DFT results

With DFT (PBEsol), we obtain for ZnAg2Sr2 (C2/m) a N(E) within ~0.4 eV of EF of 0.566 states/eV per atom, a polycrystalline shear modulus in the Voigt-Reuss-Hill approximation of 16.24 GPa, a VRH-averaged elastic modulus E of 42.94 GPa, a Poisson's ratio (Voigt–Reuss–Hill average) of 0.322, a polycrystalline longitudinal elastic wave velocity vl of 3.255 km s⁻¹ and an isotropic aggregate VS of 1.668 km s⁻¹.

With DFT (r2SCAN), we obtain for Ta replacing vanadium in Cr4V3 (R-3) (1 out of 12) a N(E) within ~0.4 eV of EF of 0.857 states/eV per atom.

With r2SCAN+rVV10, we obtain for Ni5S5O3 (Cm) a N(E) within ~0.4 eV of EF of 0.554 states/eV per atom.

With DFT (r2SCAN), we obtain for a neutral S vacancy in Ti7As2S2 (Imm2) (33-atom cell) a N(E) within ~0.4 eV of EF of 0.721 states/eV per atom.

Calculations on ordered Mn3Si0.25Ge0.75 (Pm-3m) with hybrid DFT (HSE06) yield a N(E) within ~0.4 eV of EF of 0.530 states/eV per atom, a spin polarization near the Fermi level of -66.84 % and a maximum spin magnetic moment on a single atom of 4.364 Bohr magnetons.

Calculations on Bi replacing Co in CoMnGe (P63/mmc) (1 out of 12) with DFT (r2SCAN) yield a N(E) within ~0.4 eV of EF of 0.420 states/eV per atom, a spin polarization near the Fermi level of 3.83 %, a net spin magnetisation per cell of 51.11 Bohr magnetons and a maximum spin magnetic moment on a single atom of 3.774 Bohr magnetons.

With HSEsol, we obtain for a neutral Au monovacancy in Cu4AuGd (F-43m) (simulation box of 24 atoms) a N(E) within ~0.4 eV of EF of 0.348 states/eV per atom, a spin polarization near the Fermi level of -1.52 %, a net spin magnetisation per cell of 28.73 Bohr magnetons and a maximum spin magnetic moment on a single atom of 7.097 Bohr magnetons.

Calculations on a neutral N monovacancy (site 2 of 3) in MoHf2N3 (P-6m2) (simulation box of 48 atoms) with hybrid DFT (HSE06) yield a N(E) within ~0.4 eV of EF of 0.384 states/eV per atom.

Calculations on P substituting for N (site 1 of 4) in HfNbCN (P4mm) (25% P) with rev-vdW-DF2 yield a N(E) within ~0.4 eV of EF of 0.349 states/eV per atom.

Calculations on a neutral Si monovacancy (site 2 of 6) in ordered Sn0.5Si3Ge2.5C (P1) (simulation box of 28 atoms) with hybrid DFT (HSE06) yield a N(E) within ~0.4 eV of EF of 0.160 states/eV per atom.

Calculations on palladium diselenide (Pa-3) with DFT (LDA) yield a N(E) within ~0.4 eV of EF of 0.585 states/eV per atom.

Calculations on Au3CuGa2 (Pmmn) with r2SCAN-L yield a N(E) within ~0.4 eV of EF of 0.318 states/eV per atom.